Simulation summary

| crystal | system | functional | remark | quadrupole coupling C_Q of ¹¹⁵In [MHz] |
|---|---|---|---|---|
| a-InGaZnO4 (low density, 5.24 g/cc) | In atom (bonded to 5 O; 3.98 Å from the defect) at an O vacancy holding one H (charge -1; as H on metal; the missing O was bonded to 2 Ga and 1 Zn; nearest metals Zn at 1.5 Å, Ga at 1.7 Å, Ga at 2.1 Å, In at 3.3 Å and In at 3.8 Å) | HSE06 on r2SCAN geometries | such values missed their lab check, which had only other elements; a learned potential made the glass; metals trap two of the electrons, and in HSE06 such forms are almost never as stable as charge +1 | -266 |